Calculated properties

| crystal | symmetry | case | method | remark | result |
|---|---|---|---|---|---|
| rhombohedral Pb2ZrTiO6 | R3m | iron in an interstitial position | r²SCAN with HSE06 band edges | further charges may be stable | transition level ε(+1/0) measured from the VBM 3.11 eV; transition level ε(+1/0) measured down from the CBM 0.78 eV |
| tetragonal Hf3SiO8 | I-42m | hafnium vacancy, site 4d at 0 0.5 0.25 | r²SCAN with HSE06 band edges | further charges may be stable | transition level ε(+1/0) measured from the VBM 1.42 eV; transition level ε(+1/0) measured down from the CBM 4.90 eV; transition level ε(0/-1) measured from the VBM 1.67 eV; transition level ε(0/-1) measured down from the CBM 4.65 eV; transition level ε(-1/-3) measured from the VBM 1.69 eV; transition level ε(-1/-3) measured down from the CBM 4.63 eV |
| orthorhombic Ba3Ti2O7 | Fmm2 | nitrogen atom occupying an oxygen lattice site, site 16e at 0.24 0.09 0.27 | HSE | - | transition level ε(0/-1) measured from the VBM 1.69 eV; transition level ε(0/-1) measured down from the CBM 2.18 eV |
| rhombohedral BaZr(BO3)2 | R-3 | zirconium vacancy | r²SCAN with HSE06 band edges | - | transition level ε(0/-2) measured from the VBM 1.98 eV; transition level ε(0/-2) measured down from the CBM 4.07 eV; transition level ε(-3/-4) measured from the VBM 2.67 eV; transition level ε(-3/-4) measured down from the CBM 3.38 eV |
| tetragonal AgZn2GaO4 | I-42m | silicon atom occupying a gallium lattice site | r²SCAN with HSE06 band edges | further charges may be stable | transition level ε(+1/0) measured from the VBM 1.62 eV; transition level ε(+1/0) measured down from the CBM 0.03 eV |
| orthorhombic As2SO6 | P2_12_12 | germanium atom occupying an arsenic lattice site | r²SCAN+rVV10 with HSE06 band edges | - | transition level ε(+1/0) measured from the VBM 1.79 eV; transition level ε(+1/0) measured down from the CBM 4.00 eV; transition level ε(0/-1) measured from the VBM 1.80 eV; transition level ε(0/-1) measured down from the CBM 3.99 eV |
| cubic K2AgSb3O9 | Pn-3 | strontium atom occupying a silver lattice site | r²SCAN with HSE06 band edges | - | transition level ε(+1/0) measured from the VBM 2.86 eV; transition level ε(+1/0) measured down from the CBM 0.05 eV |
| 4H-SiC | P6_3mc | pair made of a carbon interstitial and a phosphorus atom occupying a silicon lattice site | HSE | - | transition level ε(0/-1) measured from the VBM 2.08 eV; transition level ε(0/-1) measured down from the CBM 1.06 eV |
| SrTeO4 | Pbcn | Cl on O's site, site 8d at 0.21 0.33 0.13 | r²SCAN with HSE06 band edges | further charges may be stable | transition level ε(+1/-1) measured from the VBM 2.81 eV; transition level ε(+1/-1) measured down from the CBM 1.51 eV |
| AlN | - | pair made of a scandium atom occupying an aluminum lattice site and a carbon atom occupying a nitrogen lattice site | r²SCAN | - | transition level ε(+3/0) measured from the VBM -0.16 eV; transition level ε(0/-1) measured from the VBM 1.70 eV |
| monoclinic Sr2Bi2O2Se3 | C2/m | tin atom occupying a bismuth lattice site | HSE | further charges may be stable | transition level ε(+1/-1) measured from the VBM 0.53 eV; transition level ε(+1/-1) measured down from the CBM 1.16 eV |
| tetragonal Cu2MgSiTe4 | I-42m | tellurium vacancy | DD-RSH-CAM | further charges may be stable | transition level ε(+2/+1) measured from the VBM 0.25 eV; transition level ε(+2/+1) measured down from the CBM 1.58 eV; transition level ε(+1/0) measured from the VBM 0.33 eV; transition level ε(+1/0) measured down from the CBM 1.50 eV |